rev-vdW-DF2 predicts that the band of the Al-N stretch of NH bonded to Al and N (mixed with the skeletal bend at NH2 bonded to Al and N; one mode per cell) at the reacting site after the step N2H4(g) → N2H3* + H* (at two bonded surface atoms (bare Al and bare N)) on clean AlN(10-10) (computational cell 1.2 nm² in area) (remark: the product may have lower forms) has a mean length of the stretching bonds of 1.895 Å. r²SCAN+rVV10 predicts that HNEt2 adsorbed on bare Ru(0001) (coverage 0.99 per nm², intact) has a net Bader charge on the adsorbate of 0.09 e and a work function change on adsorption of -1.32 eV. DFT-r2SCAN gives an Au dopant on a Si site in α-quartz silicon dioxide (remark: this charge state isn't settled) a distance from the Au atom to its nearest neighbour, O (charge +3) of 1.91 Å, a displacement of the Au atom from the lattice site (charge +3) of 1.70 Å, a distance from the Au atom to its nearest neighbour, O (charge +2) of 1.91 Å, a displacement of the Au atom from the lattice site (charge +2) of 1.59 Å, a distance from the Au atom to its nearest neighbour, O (charge +1) of 1.91 Å and a displacement of the Au atom from the lattice site (charge +1) of 0.10 Å. LAK on r²SCAN geometries predicts that a Zn atom (bonded to 3 O at 1.83 to 1.90 Å) in In-Ga-Zn oxide (amorphous, 1:3:6 metal atomic ratio) (pristine structure from quench run 3) (remark: such values missed their lab check; a learned potential made the glass) has a quadrupole coupling C_Q of ⁶⁷Zn of 57.6 MHz. ωB97M-V//r²SCAN+rVV10 gives the reaction NMe3 → C3H9N* (in which the surface's N-Si bond parts; NMe3 = trimethylamine) on amorphous Si3N4 with 4.3 NH2 and 4.3 NH per nm² (1.16 nm² cell) (remark: r2SCAN+rVV10 missed its lab check on barriers; its edge-sharing tetrahedra may be unusually reactive; one patch of a glass that a learned potential made; the slab has a lower form) an activation barrier (from the adsorbed state) of 1.24 eV and a transition-state energy (relative to the separated reactants) of 0.64 eV. ωB97M-V/SMD//B3LYP-D4 with no outer waters predicts that [RuF₆]²⁻(aq) (octahedral structure, 2S + 1 = 3) has an intrinsic atomic orbital charge on Ru of 1.93 e, a mean intrinsic atomic orbital charge per F ligand of -0.66 e and a spin population on Ru of 1.70. r²SCAN+rVV10//rev-vdW-DF2 predicts that SiClF(ads) → SiCl(ads) + F(ads) on Si-terminated C54-phase TiSi₂(111) (remark: the same calculation in rev-vdW-DF2 missed its lab check) has an activation barrier from the adsorbed reactant of 0.97 eV. rev-vdW-DF2 predicts that the dissociation of Mo(HCl)(NH)Cl₄* into Mo(NH)Cl₄* and HCl* on Mo/N-terminated β-Mo₂N(001) (remark: this method missed its lab check) has an activation barrier from the adsorbed reactant of 0.41 eV. DFT-r2SCAN gives missing oxygen atom in amorphous In-Ga-Zn oxide with In, Ga and Zn in the atomic ratio 1:3:2 (sample #1 (168 atoms), Fermi level at the CBM, relative to ½O₂) (remark: a learned potential made the glass; not checked against measurements) a formation energy at the most stable site (charge 0) of 3.04 eV. LAK on r²SCAN geometries predicts that a Ga atom (bonded to 4 O; 3.08 Å from the defect) at an O vacancy (charge +2; the missing O was bonded to 2 In and 1 Zn; nearest metals Zn at 2.0 Å, In at 2.0 Å, In at 2.6 Å, Ga at 3.1 Å and Ga at 3.2 Å) in melt-quenched amorphous InGaZnO₄ (quench rate 270 K/ps) (remark: such values missed their lab check; a learned potential made the glass) has a quadrupole coupling C_Q of ⁷¹Ga of 17.4 MHz. DFT-PBEsol predicts that the Σ29(423)[11-2] symmetric tilt GB in fcc Ir (remark: the same calculation in r2SCAN missed its lab check) has a grain boundary energy of 1.726 J/m². DFT-PBEsol predicts that a superlattice of alternating rutile TiO₂ and SnO₂ layers in the (100) orientation ((m, n) = (3, 3) cation planes, stress σ = 0, SG P2, ideal rutile basis) (remark: the same calculation in PBEsol on the r2SCAN+rVV10 structure missed its lab check) has an optical permittivity along a of 5.32, an optical permittivity along b of 5.60 and an optical permittivity along c of 5.98. PBEsol ΔSCF on r²SCAN+rVV10 geometries gives an N atom (bonded to H, N and C) of intact adsorbed benzotriazole on Cu(111) (clean surface) (at a coverage of 1.14/nm²) (remark: its lab check passed, but had no case like this) a core-level N 1s binding energy (from the Fermi level, calibrated to one measured line) of 401.06 eV. transition-state theory on r²SCAN+rVV10 gives the etch step *WF4 + *F → WF5(g) (the W is an adatom, and takes F from the terrace) on W(110) with 8.0 F per nm² on its terrace (1.13 nm² cell) (remark: not checked against measurements; a higher saddle may lie on the way; the products lie above the transition state) a log10 of the rate constant of crossing the barrier in s⁻¹ (25 °C) of -2.7, a log10 of the rate constant of crossing the barrier in s⁻¹ (250 °C) of 3.9 and a log10 of the rate constant of crossing the barrier in s⁻¹ (600 °C) of 7.3. harmonic transition-state theory on rev-vdW-DF2 gives the reaction Mo(CH3)Cp2Cl* → MoCp2Cl* + CH3* on Mo(110) (remark: this method missed its lab check on barriers; the barrier may be far too high, as the path may not begin at the reactant's lowest pose; no saddle was found on the path) a log10 of the forward rate constant in s⁻¹ (200 °C) of 7.1, a log10 of the forward rate constant in s⁻¹ (300 °C) of 8.1, a log10 of the forward rate constant in s⁻¹ (400 °C) of 8.8 and a log10 of the backward rate constant in s⁻¹ (300 °C, per site at unit coverages) of 5.6. RPBE + Boltzmann transport gives L10 TiGa (remark: the same calculation in r2SCAN missed its lab check) a phonon-limited resistivity at 673 K (along a) of 33.9 μΩ cm, a phonon-limited resistivity at 673 K (along c) of 73.3 μΩ cm and a phonon-limited resistivity at 673 K (averaged over directions) of 41.3 μΩ cm. ωB97X-D3(BJ) gives the activated complex through which Rh(CH₂CHCH₂)₃ and AlCl₃ exchange ligands in the gas phase to form Rh(CH₂CHCH₂)₂Cl and Al(CH₂CHCH₂)Cl₂ (step 1 of the 2-step singlet mechanism) a Al-C distance (bond that the reaction forms) of 2.05 Å and a Al-C Mayer bond order (bond that the reaction forms) of 0.75. rev-vdW-DF2//r²SCAN+rVV10 gives AlCl3 adsorbed on fluorinated bixbyite Y2O3(111), with 3.1 bridging F per nm² (coverage 0.52 per nm², intact) (remark: not checked against measurements) an adsorption energy (against half a free Al2Cl6 molecule) of -2.55 eV. DFT-PBEsol predicts that charge-compensated Ni-doped tetragonal HfO₂ (P42/nmc) with Ni on 3.12% of cation sites and vacancies on 1.56% of O sites (cell and ions relaxed to zero stress, single Hf₃₁NiO₆₃ SQS cell) (remark: not checked against measurements; the tetragonal cell is distorted, and is tetragonal only on average) has a shortest edge of the pseudocubic cell of 5.055 Å, a middle edge of the pseudocubic cell of 5.057 Å and a longest edge of the pseudocubic cell of 5.153 Å. DFT-PBEsol gives m-phase ZrO₂ (P21/c) containing lanthanum at 6.25% and niobium at 6.25% of all cations (cell and ions relaxed to zero stress, single Zr₂₈La₂Nb₂O₆₄ SQS cell) (remark: not checked against measurements) a calculated band gap (counting any defect levels) of 3.05 eV. r²SCAN+SOC gives BaCdGe [P63/mmc] (r2SCAN structure) (remark: its Fermi surface is small, so slight doping could change this greatly) a ballistic conductance per area (across the (0001) plane) of 0.0220 ×10¹⁵ S/m², a ballistic conductance per area (across the (10-10) plane) of 0.0410 ×10¹⁵ S/m², a ballistic conductance per area (across the (11-20) plane) of 0.0413 ×10¹⁵ S/m² and a ballistic conductance per area (across the (10-11) plane) of 0.0389 ×10¹⁵ S/m². DFT-PBEsol gives aluminum-on-zirconium-site plus zirconium monovacancy pair in zirconium trialuminide [Pm-3m, no. 221] (remark: the same calculation in r2SCAN missed its lab check on diffusion in compounds) an effective formation energy (stoichiometric crystal at 300 °C) of 2.42 eV. ωB97M-V/SMD//B3LYP-D4 gives the cleavage of the Nb-N bond by aqueous F⁻ in the NbO(OH)₂-NHNbO(OH)₂ cluster model of an oxidized Nb nitride surface (3 additional explicit water molecules, 1 M etchant, pathway in which the metal first binds the incoming group) (remark: this method missed its lab check; the change with temperature is unreliable; the vibrations don't confirm a saddle; the metal has fewer neighbors than in many solids, so may react far more easily than its film; the metal may hold too few waters; ωB97M-V's barriers on metals are below measured ones; forms with a further bridge, which can be much lower, were left out) a Gibbs energy barrier at 80 °C (largest rise from the reactants or any minimum reached first) of 54.3 kJ/mol and a log10 of the Eyring rate per bond in s⁻¹ (80 °C, 1 mol/L of etchant) of 4.8. scalar-relativistic r²SCAN gives a pair of neutral B and Se atoms in vacuum (lowest-energy state found, μ > 0 for Se(δ+) polarity) a dipole moment (0.8 Å apart) of 1.28 D, a dipole moment (0.9 Å apart) of 1.38 D, a dipole moment (1 Å apart) of 1.09 D, a dipole moment (1.1 Å apart) of 0.85 D, a dipole moment (1.2 Å apart) of 0.67 D and a dipole moment (1.3 Å apart) of 0.49 D.